Computed values

derived from HSE06, and from the study of doping limits (r2SCAN, against HSE06's band edges) predicts that Cd$_2$OSe (I$\bar{4}$2d, no. 122) has a doping-limit window width of 2.38 eV. derived from HSE06, and from the study of doping limits (r2SCAN, against HSE06's band edges) predicts that monoclinic LiAgZn4Al2O8 (No. 7) has a doping-limit window width of 0.58 eV. derived from HSE06, and from the study of doping limits (r2SCAN, against HSE06's band edges) gives MgZnO$_2$ (P3m1, no. 156) a doping-limit window width of 4.39 eV. derived from HSE06, and from the study of doping limits (r2SCAN+rVV10, against HSE06's band edges) predicts that LiCu$_4$Mg$_9$BeGa$_5$Te$_{20}$ (I$\bar{4}$, no. 82) has a doping-limit window width of 0.51 eV. derived from HSE06, and from the study of doping limits (r2SCAN, against HSE06's band edges) gives LiBeAlSi3As6 (P21) a doping-limit window width of 0.38 eV. derived from HSE06, and from the study of doping limits (r2SCAN, against HSE06's band edges) gives Al$_2$Si$_{34}$C$_{35}$O (Pm, no. 6) a doping-limit window width of 0.72 eV. derived from HSE06, and from the study of doping limits (r2SCAN, against HSE06's band edges) predicts that KSrCaNF2 (R3m) has a doping-limit window width of 1.28 eV. derived from HSE06, and from the study of doping limits (r2SCAN, against HSE06's band edges) gives MgSi$_2$B$_{12}$ (Pbam, no. 55) a doping-limit window width of 0.62 eV. derived from HSE06, and from the study of doping limits (r2SCAN, against HSE06's band edges) predicts that Li4Mg4Ge3Se12 (Pc) has a doping-limit window width of 0.49 eV. derived from HSE06, and from the study of doping limits (r2SCAN+rVV10, against HSE06's band edges) predicts that LiAlSiTe$_2$Se$_2$ (C2, no. 5) has a doping-limit window width of 1.07 eV. derived from HSE06, and from the study of doping limits (r2SCAN, against HSE06's band edges) gives Ga(SeH)Se (Cc) a doping-limit window width of 0.73 eV. derived from HSE06, and from the study of doping limits (r2SCAN, against HSE06's band edges) predicts that Li$_3$CuGa$_2$Al$_2$Ge$_8$N$_{16}$ (Pm, no. 6) has a doping-limit window width of 0.88 eV. derived from HSE06, and from the study of doping limits (r2SCAN+rVV10, against HSE06's band edges) predicts that Ca$_3$MgSb$_2$N$_6$ (C2/m, no. 12) has a doping-limit window width of 1.21 eV. derived from HSE06, and from the study of doping limits (r2SCAN+rVV10, against HSE06's band edges) predicts that HgCd$_4$Te$_5$ (R3m, no. 160) has a doping-limit window width of 1.40 eV. derived from HSE06, and from the study of doping limits (r2SCAN, against HSE06's band edges) gives orthorhombic Li2MgSiTe3Se (No. 33) a doping-limit window width of 0.58 eV. derived from HSE06, and from the study of doping limits (r2SCAN+rVV10, against HSE06's band edges) predicts that Li$_{12}$HgCd$_5$S$_{12}$ (Cmm2, no. 35) has a doping-limit window width of 0.53 eV. derived from HSE06, and from the study of doping limits (r2SCAN, against HSE06's band edges) predicts that Zn$_2$PBr (I$\bar{4}$2d, no. 122) has a doping-limit window width of 1.12 eV. derived from HSE06, and from the study of doping limits (r2SCAN+rVV10, against HSE06's band edges) gives MgZnGa$_2$Al$_2$Te$_2$Se$_6$ (P1, no. 1) a doping-limit window width of 0.77 eV. derived from HSE06, and from the study of doping limits (r2SCAN+rVV10, against HSE06's band edges) gives Al7Sb2Te8 (C2) a doping-limit window width of 0.73 eV. derived from HSE06, and from the study of doping limits (r2SCAN, against HSE06's band edges) predicts that Mg$_2$AlGe$_2$P$_5$ (I$\bar{4}$, no. 82) has a doping-limit window width of 0.45 eV. derived from HSE06, and from the study of doping limits (r2SCAN, against HSE06's band edges) gives BaHgSe2 (Cmc21) a doping-limit window width of 1.72 eV. derived from HSE06, and from the study of doping limits (r2SCAN+rVV10, against HSE06's band edges) gives Na$_3$La$_4$AgTe$_8$ (R3m, no. 160) a doping-limit window width of 0.40 eV. derived from HSE06, and from the study of doping limits (r2SCAN+rVV10, against HSE06's band edges) predicts that CsAgTe (Pmma, no. 51) has a doping-limit window width of 1.28 eV. derived from HSE06, and from the study of doping limits (r2SCAN+rVV10, against HSE06's band edges) predicts that Li$_6$ZnGe$_3$Te$_2$S$_8$ (C2, no. 5) has a doping-limit window width of 0.84 eV. derived from HSE06, and from the study of doping limits (r2SCAN+rVV10, against HSE06's band edges) gives Li$_4$MgGe$_2$Se$_7$ (Cc, no. 9) a doping-limit window width of 0.72 eV. derived from HSE06, and from the study of doping limits (r2SCAN, against HSE06's band edges) gives Li$_4$Mg$_2$GeSi$_3$Te$_4$S$_8$ (P1, no. 1) a doping-limit window width of 0.42 eV. derived from HSE06, and from the study of doping limits (r2SCAN+rVV10, against HSE06's band edges) gives ZnTiN2 (P21) a doping-limit window width of 0.65 eV. derived from HSE06, and from the study of doping limits (r2SCAN, against HSE06's band edges) gives antifluorite magnesium silicide a doping-limit window width of 1.54 eV.